DFT results

compound & symmetry & system & functional & remark & result \\
\hline
perovskite LaInO$_3$ & - & lutetium replacing lanthanum, site fraction 1/8 & rev-vdW-DF2 & doubtful: it includes the strain energy of another functional's geometry & substitutional energy 0.4 eV \\
Ca$_4$Mg$_2$CoRh$_3$ & C2, No. 5 & - & hybrid DFT (HSE06) & - & magnetization M 0.2 μB per atom \\
MgY2Se3 & I4/mmm & (001) surface, 8.6 Å film & PET-OMat-S (machine-learned potential) & - & surface energy 0.6 J m⁻² \\
Cs$_2$ZnPo$_2$ & C2/c, No. 15 & aluminum replacing zinc, site fraction 1/6 & hybrid DFT (HSE06) & doubtful & net spin magnetisation per cell 0.500 Bohr magnetons; highest spin magnetic moment among all atomic sites 0.092 Bohr magnetons \\
AgCu$_8$ & R-3, No. 148 & - & DFT (r2SCAN) & - & formation enthalpy 0.1 eV/atom \\
Sc6RhAs2 & P-62m & (10-10) surface, 19.0 Å film & rev-vdW-DF2 & - & E$_{vac}$ − E$_F$ 3.0 eV \\
Pb$_3$ZrTiSnO$_9$ & Cm, No. 8 & - & LAK & - & cell volume per atom 14 Å3/atom \\
MgBeSe$_2$ & I-42d, No. 122 & (110) surface, film thickness 4.0 Å & DFT-LDA & - & computed E$_g$^dir 3.283 eV \\
BeCdSn$_2$As$_4$ & I-4, No. 82 & (100) surface, film thickness 8.7 Å & DFT (r2SCAN) & - & CBM depth below vacuum 4.1 eV \\
Zr3In4 & P4/mbm & - & DFT (r2SCAN) & - & cell volume per atom 24 Å3/atom \\
SrPd6Si4 & P-6m2 & Pt substituting for Pd (12-fold site), 1 in 18 & HISS & - & electronic density of states near the Fermi level (within about 0.4 eV) 0.281 states/eV per atom \\
Si$_2$GeSn & P-4m2, No. 115 & phosphorus replacing tin, site fraction 1/8 & hybrid DFT (HSE06) & - & computed largest energy gap near the Fermi level 0.712 eV; computed ε(lowest unoccupied) − ε(highest occupied) 0.000 eV \\